| compound | symmetry | functional | result |
|---|---|---|---|
| intermetallic MgNi | P4/mmm | r2SCAN | volume per atom 13.7 Å³/atom |
| MgHgO₂ (magnesium mercury oxide) | R3̄m | rev-vdW-DF2 | ΔH_f -1.69 eV atom⁻¹ |